Computed values

Q: What does RPBE give for W substituting for Si at the (101) twin boundary in MnP-type NiSi (0.99 solute atoms per nm²) (remark: not checked against measurements; a lower structure may exist)?
A: The segregation energy from the same sort of site in bulk NiSi (negative if bound) at the most stable site is -1.17 eV.